Computed values

Crystal, Space group, System, Functional, Calculated E_g [eV]
Mg3Ru, I4/mmm, "(100) surface, 8.2 Å film", r²SCAN, 0.00
FeTa2S6, No. 8, -, r²SCAN+D3(BJ), 1.34
Mg4CuIn, No. 15, "(100) facet, 7.6 Å film", r²SCAN+SOC, 0.00
SrCa2Cu9, No. 12, "(100) facet, 4.2 Å film", HISS, 0.00